Relaxed structures from a DFT study of the reaction (CH3)2NNH2* → CH3N(CH2)NH2* + H* on Mo(110) precovered with 10.7 F per nm²

They can include metastable forms and reference structures, such as a clean host or a free molecule. Learned potentials proposed many of the starting structures, and made any amorphous part.

A slab (F12Mo64), relaxed in rev-vdW-DF2 with the first 32 atoms held:
76
Lattice="10.9074 0 0 -3.6358 10.2836 0 0 0 25" pbc="T T F"
Mo 0 0 6
Mo 2.727 0 6
Mo 5.454 0 6
Mo 8.181 0 6
Mo -0.909 2.571 6
Mo 1.818 2.571 6
Mo 4.545 2.571 6
Mo 7.272 2.571 6
Mo -1.818 5.142 6
Mo 0.909 5.142 6
Mo 3.636 5.142 6
Mo 6.363 5.142 6
Mo -2.727 7.713 6
Mo 0 7.713 6
Mo 2.727 7.713 6
Mo 5.454 7.713 6
Mo 0.909 1.285 8.226
Mo 3.636 1.285 8.226
Mo 6.363 1.285 8.226
Mo 9.089 1.285 8.226
Mo 0 3.856 8.226
Mo 2.727 3.856 8.226
Mo 5.454 3.856 8.226
Mo 8.181 3.856 8.226
Mo -0.909 6.427 8.226
Mo 1.818 6.427 8.226
Mo 4.545 6.427 8.226
Mo 7.272 6.427 8.226
Mo -1.818 8.998 8.226
Mo 0.909 8.998 8.226
Mo 3.636 8.998 8.226
Mo 6.363 8.998 8.226
Mo 2.711 0 10.44
Mo 1.802 2.565 10.434
Mo 7.27 2.552 10.414
Mo 6.356 5.117 10.445
Mo 0.897 5.154 10.426
Mo -0.02 7.729 10.414
Mo 5.454 7.699 10.437
Mo 1.82 10.274 10.422
Mo 4.546 10.266 10.421
Mo 4.53 2.569 10.463
Mo -1.793 5.125 10.539
Mo 3.663 5.123 10.506
Mo -2.708 7.699 10.541
Mo 2.766 7.696 10.457
Mo -0.895 2.567 10.561
Mo -3.627 10.272 10.561
Mo 6.437 1.204 12.532
Mo 1.75 6.501 12.506
Mo 0.939 9.067 12.519
Mo 3.692 1.316 12.57
Mo 2.662 3.896 12.6
Mo 7.218 6.448 12.612
Mo 3.608 8.955 12.604
Mo 6.314 9.016 12.604
Mo 8.953 1.238 12.709
Mo 5.614 3.772 12.711
Mo 8.054 3.829 12.689
Mo 4.676 6.425 12.745
Mo 1.077 1.313 12.751
Mo 0.195 3.858 12.767
Mo -0.673 6.486 12.799
Mo -1.634 9.062 12.807
F 2.885 5.567 14.008
F 3.852 2.926 14.062
F 8.201 5.384 14.106
F 7.397 7.987 14.067
F 9.758 0.095 14.222
F 8.963 2.746 14.197
F -0.179 5.13 14.347
F 5.409 5.128 14.294
F 4.309 7.875 14.269
F 1.537 0.039 14.367
F 0.624 2.53 14.35
F -0.985 7.792 14.374
